Calculated properties

compound  system  theory  remark  adsorption energy (negative if bound) [eV]
Si(NMe2)4 adsorbed on α-cristobalite SiO2(101) with 4.9 single silanols per nm²  coverage 0.61 × 10¹⁴ cm⁻², molecular state  rev-vdW-DF2//r²SCAN+rVV10  the same calculation in r2SCAN+rVV10 missed its lab check  -0.87